DFT results

When Ba2 Bi1 O6 Ta1 (space group C2/m, No. 12) (light: sun, lifetime: 1, gap: HSE06, bands: semilocal, hole mobility: 0.98) is calculated with a device simulation on DFT inputs (remark: with an input set by hand), the hole mobility in the cell is 1.0 cm²/Vs.
When ordered GeSe0.75S0.25 (space group P-1, No. 2) (light: sun, lifetime: 1, gap: HSE06, bands: semilocal, electron mobility: 140, shift: 0.24) is calculated with AMSET (on r2SCAN's bands) (remark: with an input set by hand), the hole mobility in the cell is 31.0 cm²/Vs.
When ordered Mg0.5Cd0.5Se (space group Pmn21, No. 31) (light: 450, lifetime: 1, gap: HSE06, bands: semilocal, hole mobility: 10) is calculated with a device simulation on DFT inputs (remark: with an input set by hand), the hole mobility in the cell is 10.0 cm²/Vs.